DFT results

Calculations on Si: silicon with 3 Si removed, in charge state −2, structure d2e148 with PBEsol yield an E − E_start of -1.75 eV.